{"formula": "aluminum nitride", "case": "complex of B replacing Al and Si replacing Al (B_Al–Si_Al), charge 0, spin 1/2, about C1 symmetry, nucleus: Al with 4 N at 1.88 to 1.93 Å, 2.48 Å from the atom with the most spin", "xc": "HSE06", "remark": "the isotropic part lacks core polarization", "principal ²⁷Al hyperfine coupling of smallest magnitude [MHz]": 0.32, "intermediate-magnitude principal value of the ²⁷Al hyperfine tensor [MHz]": -16.6, "largest-magnitude principal component of A(²⁷Al) [MHz]": -16.9}